Simulation summary

compound, symmetry, case, method, result
LiBiBr4, C2/m, -, r2SCAN+D4, calculated density 4.86 g/cc; signed distance to the hull of all other phases (positive above) 18 meV atom⁻¹
orthorhombic Sr₂₄Sb₈Po(BO₂)(BO₃)₇, "Amm2, orthorhombic", -, r²SCAN, calculated density 4.39 g/cc; signed distance to the hull of all other phases (positive above) 82 meV atom⁻¹; cohesive energy (E_coh) 5.27 eV per atom
Ca2PF, R-3m, -, r²SCAN, calculated density 2.59 g/cc; signed distance to the hull of all other phases (positive above) 214 meV atom⁻¹; cohesive energy (E_coh) 4.33 eV per atom
trigonal sodium nickel selenide NaNi₂Se₂, "P-3m1, trigonal", -, r²SCAN, calculated density 5.43 g/cc; signed distance to the hull of all other phases (positive above) 52 meV atom⁻¹; cohesive energy (E_coh) 3.63 eV per atom; density of states at the Fermi level 0.46 per eV per atom
monoclinic TiGe₂O₆, "C2/c, monoclinic", -, r²SCAN, calculated density 4.15 g/cc; signed distance to the hull of all other phases (positive above) 51 meV atom⁻¹; cohesive energy (E_coh) 5.55 eV per atom
rhombohedral cobalt manganese nitride CoMnN₂, "R3m, rhombohedral", -, r²SCAN, calculated density 5.75 g/cc; signed distance to the hull of all other phases (positive above) 103 meV atom⁻¹; cohesive energy (E_coh) 4.58 eV per atom; density of states at the Fermi level 0.31 per eV per atom
triclinic Rb₂Te₃O₇, "P-1, triclinic", -, r²SCAN, calculated density 4.74 g/cc; signed distance to the hull of all other phases (positive above) 36 meV atom⁻¹; cohesive energy (E_coh) 3.69 eV per atom
trigonal RhPd₂ intermetallic, "P-3m1, trigonal", -, r²SCAN, calculated density 11.88 g/cc; signed distance to the hull of all other phases (positive above) 57 meV atom⁻¹; cohesive energy (E_coh) 4.48 eV per atom; density of states at the Fermi level 1.16 per eV per atom
hexagonal LaRhIn intermetallic, "P-62m, hexagonal", -, r²SCAN, calculated density 8.49 g/cc; signed distance to the hull of all other phases (positive above) 14 meV atom⁻¹; cohesive energy (E_coh) 4.73 eV per atom; density of states at the Fermi level 0.77 per eV per atom
NiIr3B3, R-3, -, r²SCAN, calculated density 14.46 g/cc; signed distance to the hull of all other phases (positive above) 50 meV atom⁻¹; cohesive energy (E_coh) 6.59 eV per atom; density of states at the Fermi level 0.38 per eV per atom
tetragonal Ag₂BeSiTe₄, "I-42m, tetragonal", treated as non-magnetic, r²SCAN, calculated density 5.61 g/cc; cohesive energy (E_coh) 3.05 eV per atom
monoclinic Bi₇Al₈Mo(BO₃)₁₆, "C2, monoclinic", -, r²SCAN, calculated density 4.18 g/cc; signed distance to the hull of all other phases (positive above) 66 meV atom⁻¹; cohesive energy (E_coh) 6.02 eV per atom